DFT results

Within DFT (PBEsol), a Pd atom occupying a Pt lattice site in Ba2CoPtO6 (#139) (substitution level 1/4) (remark: not the ground state) is found to have an a of 5.623 Å, a unit cell dimension c of 7.952 Å, an average distance from the dopant site to its 6 nearest neighbors of 2.050 Å and a volume change per atom of -0.253 %. ordered Ta0.5Nb0.5As0.125P0.875 (#8) was studied in r2SCAN meta-GGA, where its a equals 15.23 Å, its lattice constant b equals 3.353 Å and its unit cell dimension c equals 11.94 Å. A Lu atom occupying a Ti lattice site in γ-TiAl (substitution level 1/16) was studied in r2SCAN meta-GGA, where its a equals 2.835 Å, its unit cell dimension c equals 4.072 Å, its average distance from the dopant site to its 12 nearest neighbors equals 2.918 Å and its volume change per atom equals 1.901 %. ordered Sn0.0625Ge0.75Si0.1875 (#156) was studied in r2SCAN meta-GGA, where its a equals 4.009 Å and its unit cell dimension c equals 26.36 Å. In4Al2N5As (#8) was studied in r2SCAN meta-GGA, where its a equals 13.39 Å, its lattice constant b equals 3.422 Å and its unit cell dimension c equals 8.352 Å. Within r2SCAN meta-GGA, a Ge atom occupying a Si lattice site (site 2 of 2) in W2TiSi2C5 (#160) (substitution level 1/8) is found to have an a of 3.158 Å, a unit cell dimension c of 41.59 Å, an average distance from the dopant site to its 4 nearest neighbors of 1.989 Å and a volume change per atom of 0.756 %. Within r2SCAN+rVV10, a Mo atom occupying a Zr lattice site in Hf2ZrS3Se3 (#146) (substitution level 1/4) is found to have an a of 6.370 Å, a unit cell dimension c of 18.14 Å, an average distance from the dopant site to its 6 nearest neighbors of 2.552 Å and a volume change per atom of -1.338 %. Mo2STe3 (C2/m) was studied in r2SCAN+rVV10, where its a equals 28.48 Å, its lattice constant b equals 3.443 Å, its unit cell dimension c equals 5.952 Å, its volumetric mass density equals 7.009 g cm⁻³, its avg. NN distance rNN equals 2.563 Å and its β (conventional cell) equals 99.93 deg. Mo3SnS6Se2 (#156) was studied in r2SCAN+rVV10, where its a equals 3.311 Å and its unit cell dimension c equals 24.98 Å. Si substituting for P in AlPSe3 (C2/m) (1 in 6) was studied in r2SCAN+D3(BJ), where its a equals 17.37 Å, its lattice constant b equals 3.476 Å, its unit cell dimension c equals 9.574 Å, its average distance from the dopant site to its 3 nearest neighbors equals 2.361 Å and its volume change per atom equals -1.177 %. Within HSE06 hybrid DFT, δ-phase Y4Zr3O12 is found to have an a of 5.627 Å, a unit cell dimension c of 26.73 Å, a volumetric mass density of 5.582 g cm⁻³, an avg. NN distance rNN of 2.123 Å and a shortest interatomic distance of 2.089 Å. Measurements on Y4Zr3O12 (R-3) find a = 9.735, c = 9.109 Å (δ-phase, rhombohedral, X-ray powder diffraction). Within r2SCAN meta-GGA, Rb3RhF6 (P-1) is found to have an a of 6.184 Å, a lattice constant b of 6.329 Å and a unit cell dimension c of 6.370 Å.